First-principles data

A neutral Se-on-Ag antisite in AgSeF5 (Cc) (28-atom cell) was studied in TASK, where its net spin magnetisation per cell equals 3 μ_B and its maximum spin magnetic moment on a single atom equals 1.855 μ_B.
Within r2SCAN, Pt substituting for Zn in ZnTe (F-43m) (1 in 16) (remark: doubtful) is found to have a net spin magnetisation per cell of 1.94 μ_B and a maximum spin magnetic moment on a single atom of 0.624 μ_B.
Within LDA, Fe substituting for Mn in CdMnBr4 (R-3m) (1 in 4) is found to have a net spin magnetisation per cell of 19 μ_B and a maximum spin magnetic moment on a single atom of 4.327 μ_B.
Within r2SCAN, a neutral Nb-on-Al antisite in AlNbO4 (P2/c) (48-atom cell) is found to have a net spin magnetisation per cell of 2 μ_B.
A P dopant on a S site (4-fold site) in monoclinic NaAsS₂ (Cc) (1 in 16) was studied in r2SCAN, where its net spin magnetisation per cell equals 1 μ_B and its maximum spin magnetic moment on a single atom equals 0.273 μ_B.
Within PBEsol, Au substituting for V in α-V2O5 (Pmmn) (1 in 8) is found to have a net spin magnetisation per cell of 2 μ_B and a maximum spin magnetic moment on a single atom of 0.930 μ_B.
A neutral Mg vacancy defect (site 2 of 2) in rhombohedral Zn₅Mg₂S₇ (R3m) (42-atom cell) was studied in PBEsol (remark: doubtful: the moment doesn't fit the electron count, so bands are partly filled on this k-mesh), where its net spin magnetisation per cell equals 1.365 μ_B and its maximum spin magnetic moment on a single atom equals 0.245 μ_B.
Within r2SCAN, Ir substituting for Mg in Mg2Si (Fm-3m) (1 in 32) (remark: doubtful: the moment doesn't fit the electron count, so bands are partly filled on this k-mesh) is found to have a net spin magnetisation per cell of 1.889 μ_B and a maximum spin magnetic moment on a single atom of 0.548 μ_B.
Within r2SCAN+rVV10, a neutral O vacancy defect (4-fold site) in trigonal FeBaS₂O₈ (P-3) (36-atom cell) is found to have a net spin magnetisation per cell of 12 μ_B and a maximum spin magnetic moment on a single atom of 3.547 μ_B.
A neutral Na interstitial in cubic TlNaCs₂F₆ (Fm-3m) (40-atom cell) was studied in PBEsol+D3(BJ) (remark: doubtful), where its net spin magnetisation per cell equals 0.001 μ_B and its maximum spin magnetic moment on a single atom equals 0.000 μ_B.
Within r2SCAN, a Mo dopant on a Ni site in hexagonal perovskite barium nickel trioxide (25% Mo) is found to have a net spin magnetisation per cell of 2 μ_B and a maximum spin magnetic moment on a single atom of 1.527 μ_B.
Within r2SCAN+rVV10, Sn substituting for Re in ReSTe (F-43m) (1 in 16) (remark: doubtful: the moment doesn't fit the electron count, so bands are partly filled on this k-mesh) is found to have a net spin magnetisation per cell of 1.75 μ_B and a maximum spin magnetic moment on a single atom of 0.441 μ_B.
Within WC, F substituting for O (site 1 of 2) in LaFeAl2O6 (R3) (16.7% F) (remark: not the ground state) is found to have a net spin magnetisation per cell of 4 μ_B and a maximum spin magnetic moment on a single atom of 3.451 μ_B.
Within N12, an Ag dopant on an Al site in tetragonal MgAl₂O₄ (magnesium aluminium oxide) (I4₁/amd) (1 in 8) (remark: doubtful: the moment doesn't fit the electron count, so bands are partly filled on this k-mesh) is found to have a net spin magnetisation per cell of 1.618 μ_B and a maximum spin magnetic moment on a single atom of 0.521 μ_B.
A Ru dopant on a Ti site in GdFeO3-type TiYO₃ (1 in 8) was studied in GAM, where its net spin magnetisation per cell equals 6 μ_B and its maximum spin magnetic moment on a single atom equals 0.825 μ_B.
An Yb dopant on a Si site (site 1 of 2) in coesite (silicon(IV) oxide) (C2/c) (1 in 8) was studied in PBEsol, where its net spin magnetisation per cell equals 2 μ_B and its maximum spin magnetic moment on a single atom equals 0.935 μ_B.
Within PBEsol, an Au dopant on a Fe site (site 2 of 2) in β-iron disilicide (1 in 8) (remark: doubtful: the moment doesn't fit the electron count, so bands are partly filled on this k-mesh) is found to have a net spin magnetisation per cell of 0.511 μ_B and a maximum spin magnetic moment on a single atom of 0.137 μ_B.
A Pd dopant on a Be site in cubic BeTe (beryllium telluride) (F-43m) (1 in 27) was studied in PBEsol (remark: doubtful: the moment doesn't fit the electron count, so bands are partly filled on this k-mesh), where its net spin magnetisation per cell equals 0.750 μ_B and its maximum spin magnetic moment on a single atom equals 0.201 μ_B.
A Sb dopant on a W site in hexagonal VMo₂WTe₈ (P-6m2) (1 in 4) was studied in vdW-DF2 (remark: doubtful: the moment doesn't fit the electron count, so bands are partly filled on this k-mesh), where its net spin magnetisation per cell equals 4.13 μ_B and its maximum spin magnetic moment on a single atom equals 0.958 μ_B.
Within vdW-DF2, a Cd dopant on a La site in monoclinic La₂W₃O₁₂ (lanthanum(III) tungstate) (C2/c) (1 in 4) is found to have a net spin magnetisation per cell of 1 μ_B and a maximum spin magnetic moment on a single atom of 0.563 μ_B.
Within AM05, a Pt dopant on an Ag site in monoclinic AgGeTaO₅ (C2/c) (1 in 4) is found to have a net spin magnetisation per cell of 1 μ_B and a maximum spin magnetic moment on a single atom of 0.714 μ_B.
A Hg dopant on an Al site (site 1 of 2) in tetragonal ordered In₀.₂₅Ga₀.₂₅Al₀.₅N (I-4) (1 in 8) was studied in LDA (remark: doubtful), where its net spin magnetisation per cell equals 0.330 μ_B and its maximum spin magnetic moment on a single atom equals 0.028 μ_B.
A Cu dopant on a Cd site in hexagonal CdBaOSe (P6₃mc) (1 in 8) was studied in r2SCAN+D4, where its net spin magnetisation per cell equals 1 μ_B and its maximum spin magnetic moment on a single atom equals 0.438 μ_B.
A H dopant on an O site (site 3 of 4) in orthorhombic AlLa₃O₆ (Cmc2₁) (1 in 24) was studied in r2SCAN+D3(BJ)-ATM, where its net spin magnetisation per cell equals 1 μ_B and its maximum spin magnetic moment on a single atom equals 0.053 μ_B.